## low-density amorphous InGaZnO4 (5.53 g/cm³) with one O atom replaced by F, O site, original bond lengths Zn–O 2.07 Å, In–O 2.09 Å, In–O 2.15 Å, Zn–O 2.17 Å
DD-PBE0 results
remark: a learned potential made the glass; not checked against measurements; one site in one model
Fermi level, counted upwards from the conduction band minimum, at which the ion takes two electrons and parts into a neutral O vacancy and a distant ion (charge +1): -0.33 eV